{"compound": "Y5Ga4", "space_group": "C2/m", "method": "r2SCAN", "unscreened plasma frequency [eV]": 2.14, "rms electron group velocity at E_F [×10⁵ m/s]": 3.03, "bulk resistivity × electron mean free path [×10⁻¹⁶ Ω m²]": 34.8, "ħω_p,min [eV]": 2.02, "plasma frequency along the direction where it is highest [eV]": 2.23, "best-axis ρλ [×10⁻¹⁶ Ω m²]": 31.7}
{"compound": "CeCsI6K2", "space_group": "R3", "method": "HSE06", "calculated E_gap [eV]": 4.40}
{"compound": "CuGa2Ti6", "space_group": "P-62m", "method": "r2SCAN", "distance between the nearest titanium and copper atoms [angstrom]": 2.50, "distance between the nearest titanium and gallium atoms [angstrom]": 2.71}
{"compound": "Ni2Pt3Sr", "space_group": "P6/mmm", "method": "r2SCAN", "optical reflectivity R at 450 nm [%]": 60, "optical reflectivity R at 550 nm [%]": 67, "optical reflectivity R at 633 nm [%]": 67, "optical reflectivity R at 650 nm [%]": 66}
{"compound": "Y2Ag2In3", "space_group": "C2/m", "method": "r2SCAN", "unscreened plasma frequency [eV]": 3.70, "rms electron group velocity at E_F [×10⁵ m/s]": 5.55, "bulk resistivity × electron mean free path [×10⁻¹⁶ Ω m²]": 21.0, "ħω_p,min [eV]": 3.22, "plasma frequency along the direction where it is highest [eV]": 4.07, "best-axis ρλ [×10⁻¹⁶ Ω m²]": 17.7}
{"compound": "CsAlPo2", "space_group": "C2/c", "method": "r2SCAN+rVV10", "⟨V_Bader⟩(Cs) [Å^3]": 41.9, "⟨V_Bader⟩(Al) [Å^3]": 10.1, "⟨V_Bader⟩(Po) [Å^3]": 58.1}
{"compound": "Ba2NbO6Pu", "space_group": "C2/m", "method": "r2SCAN", "distance between the nearest niobium and oxygen atoms [angstrom]": 2.01, "distance between the nearest plutonium and oxygen atoms [angstrom]": 2.30, "distance between the nearest barium and oxygen atoms [angstrom]": 2.72}
{"compound": "Cd2GaMg6", "space_group": "P-62m", "method": "r2SCAN", "distance between the nearest magnesium and gallium atoms [angstrom]": 2.80, "distance between the nearest magnesium and cadmium atoms [angstrom]": 2.94}